Computed values

- Ba3N28Si16Y2Zr2 [Cm], helium interstitial: DFT (r2SCAN) Eb of one added He atom -0.08 eV, relaxation volume Ω_rel of an interstitial helium atom 0.3 Å³, net spin moment change of the simulation cell after inserting one helium atom 0.00 μB
- Ca6Mg23 [Fm-3m]: BEEF-vdW heat of formation -0.07 eV atom⁻¹
- BGO (BGO): DFT (r2SCAN) Wulff-averaged surface energy 0.77 J/m², flatness of the Wulff polyhedron 1, Wulff shape elongation 1, Wulff shape sphericity Ψ 0.91, ΔEf (5 nm particle) -1.504 eV atom⁻¹
- Cs2SnO3 (cesium stannate) [Cmcm], (110) facet: DFT (r2SCAN) γ_surf 0.33 J/m²
- InAsO4 (indium(III) arsenate) [P2_1/c]: r2SCAN+rVV10 heat of formation -1.62 eV atom⁻¹; vs lab value: InAsO4 (phase not stated): formation enthalpy -233.8 kcal/mol, or -1.69 eV/atom (298 K)
- As4C6NaNb8 [P2/m]: DFT (r2SCAN) B0 100 GPa
- Zn2As2O7 (zinc pyroarsenate) [C2/c]: hybrid DFT (HSE06) calculated Eg^dir 4.17 eV, calculated SOC-corrected band gap 4.16 eV
- Hf3O10Se2Zr3 [Pc]: hybrid DFT (HSE06) calculated Eg^dir 2.40 eV
- Al2W3N6 [Cmcm]: DFT (r2SCAN) shear elastic modulus 113 GPa, E-modulus 292 GPa
- MgNaO4Sb [Pbcn]: derived from HSE06, and from the study of self-trapping (r2SCAN, with the carrier's self-interaction removed) calculated Eg − STH level depth 2.40 eV
- (001) Ru3TbZr2 surface [P4/mmm]: DFT (r2SCAN) γ_surf 1.94 J/m²
- MgN4SiW [R3]: DFT (r2SCAN) heat of formation -0.93 eV atom⁻¹
- In5Sb3SnTe [P1], neutral vacant tellurium site, Te-rich: HSE06+D3 E_form 2.94 eV
- Ag2MgS6Se2Sn3 [R-3m]: DFT (r2SCAN) ρ 4.90 g/cm^3, energy relative to competing phases -8 meV per atom, cohesion energy 3.46 eV atom⁻¹
- InGa2AlO6 [C2/c]: r2SCAN+rVV10 electron effective mass 0.29 m_0
- Cs4MgSe3 [P-1]: r2SCAN+rVV10 total magnetic moment per atom 0.00 μB per atom